Computed values

CdZn2O3 (Imm2) by PET-MAD-S 1.6+D3(BJ) (machine-learned potential) -> mean lattice thermal conductivity at 300 K 16.54 W/(m K), mean lattice thermal conductivity at 300 K with a single isotope of each element 17.43 W/(m K)